Computed values

formula, system, theory, remark, result
amorphous HfO2 with 6.7 OH per nm², "reaction [C6H6N]* + InMe3 → Me* + [C6H6N]InMe2 (InMe3 = trimethylindium) at a full inhibitor layer of aniline (bound by aniline + OH* → C6H6N* + H2O; 4.2 per nm²), less one molecule per cell,, 1.19 nm² cell", rev-vdW-DF2//r2SCAN+rVV10, not checked against measurements; one patch of a glass that a learned potential made, reaction energy (from the separated reactants to the separated products) 1.03 eV
"amorphous SiO₂ after drying, with exposed, strained Si and a free OH coverage of 1.4 per nm²", "reaction Mo(PhEt)2 → Mo(PhEt)* + PhEt (with further changes of bonds; Mo(PhEt)2 = bis(ethylbenzene)molybdenum), in-plane cell area 1.45 nm², pressure of the gas 10 Pa", transition-state theory on HSE06-D3(BJ)//r2SCAN+rVV10, r2SCAN+rVV10 missed its lab check on sticking probabilities; a lower path may exist; a spin crossing wasn't calculated; one patch of a glass that a learned potential made; other bonds change too; the path was followed in a higher electronic state; the saddle may be that of another motion; the slab has a lower form, "log10 of the net rate per site in s⁻¹, ignoring competing reactions (150 °C) -4.7; log10 of the net rate per site in s⁻¹, ignoring competing reactions (250 °C) -4.1; log10 of the net rate per site in s⁻¹, ignoring competing reactions (350 °C) -3.6; log10 of the net rate per site in s⁻¹, ignoring competing reactions (450 °C) -3.2"
clean (110) facet of W, "reaction C6H6N* + H2O → aniline + OH* at a full inhibitor layer of aniline (bound by aniline → C6H6N* + ½ H2; 2.7 per nm²), in-plane cell area 1.48 nm², pressure of the gas 10 Pa", transition-state theory on optB88-vdW//r2SCAN+rVV10, r2SCAN+rVV10 missed its lab check on layers' densities and losses; the loss may only thin the layer, "log10 of the net rate per site in s⁻¹, ignoring competing reactions (150 °C) -9.0; log10 of the net rate per site in s⁻¹, ignoring competing reactions (250 °C) -5.9; log10 of the net rate per site in s⁻¹, ignoring competing reactions (350 °C) -3.8; log10 of the net rate per site in s⁻¹, ignoring competing reactions (450 °C) -2.3"
clean (0001) facet of Ru, "tricarbonyl(trimethylenemethane)ruthenium adsorbed on a full inhibitor layer of diethyl sulfide (bound by Et2S → C2H5S* + C2H5*; 2.5 per nm²), less one molecule per cell,, 1.57 nm² periodic slab model", r2SCAN+rVV10, "not checked against measurements; the inhibitors move aside, over an unknown barrier", molecular adsorption energy (negative if bound) -3.70 eV
clean (111) facet of Cu, "reaction [C6H6N]* + CoCp(CO)2 → C5H5* + [C6H6N]Co(CO)2 (CoCp(CO)2 = dicarbonyl(cyclopentadienyl)cobalt) at a full inhibitor layer of aniline (bound by aniline → C6H6N* + ½ H2; 5.4 per nm²), in-plane cell area 1.48 nm², pressure of the gas 10 Pa", transition-state theory on optB88-vdW//r2SCAN+rVV10, "not checked against measurements; from a constrained structure, not a true saddle; the top may be a constrained point on the way into the layer; with estimated vibrations", log10 of the rate constant of the reaction from the adsorbed state in s⁻¹ (250 °C) -61.4
bare (100) face of TiN, "bis(ethylcyclopentadienyl)ruthenium adsorbed on a full inhibitor layer of ethanethiol (bound by EtSH → C2H5S* + ½ H2; 5.0 per nm²), 1.78 nm² periodic slab model", rev-vdW-DF2//r2SCAN+rVV10, not checked against measurements, molecular adsorption energy (negative if bound) -0.54 eV
clean (110) facet of Mo, "triisobutylaluminium adsorbed on a full inhibitor layer of aniline (bound by aniline → C6H6N* + ½ H2; 2.6 per nm²), less one molecule per cell,, in-plane cell area 1.54 nm², pressure of the gas 10 Pa", transition-state theory on rev-vdW-DF2//r2SCAN+rVV10, not checked against measurements; with estimated vibrations, "log10 of the equilibrium fractional coverage by the intact molecule, ignoring reactions (250 °C) -1.0"